When interstitial B diffusion along the (011) twin boundary in C54-type TiSi2 (with a the shortest axis and c the longest) is calculated with PBEsol (remark: not checked against measurements), the segregation energy referenced to the identical defect in bulk TiSi2 (negative values favor segregation) is -0.11 eV.
When diffusion of the pair of substitutional As and a vacancy on Si sites along the coherent interface of C54 TiSi2(001) with O-terminated α-quartz SiO2(0001) (matched at 1:1 surface cells, rotated by 0.1°, SiO2 strained by -2.9% and -3.4%, with a the shortest axis and c the longest) is calculated with RPBE (remark: the same calculation in r2SCAN missed its lab check; an idealized interface), the segregation energy referenced to the identical defect in bulk TiSi2 (negative values favor segregation) is -2.40 eV.
When diffusion of the interstitial C along the coincidence interface of C54 TiSi2(001) with Si-terminated 3C-SiC(111) (matched at 3:7 surface cells, rotated by 10.7°, SiC strained by 1.6% and 1%, with a the shortest axis and c the longest) is calculated with r²SCAN (remark: this method missed its lab check; an idealized interface), the segregation energy referenced to the identical defect in bulk TiSi2 (negative values favor segregation) is -1.90 eV.